r2SCAN gives bcc Mo Σ5 (310)[001] symmetrical tilt grain boundary with Cr impurity (0.78 nm² per solute atom) (remark: not checked against measurements) a surface segregation energy from a substitutional site in bulk Mo, solute at its most stable site on either fracture surface (negative if bound) of -0.86 eV.
r2SCAN gives zirconium at the coincidence-lattice interface between the (110) face of Mo and the (001) face of TiN (one solute atom per 0.84 nm², with TiN strained -1.9% and -4.1% to fit a 12:10 surface-cell match at 26.2° rotation) (remark: not checked against measurements; an idealized interface, with no sites tried inside the TiN; the fracture surfaces are metastable) a surface segregation energy E_seg^surf relative to substitution in bulk Mo, solute on the Mo fracture surface (negative if bound) of -1.24 eV.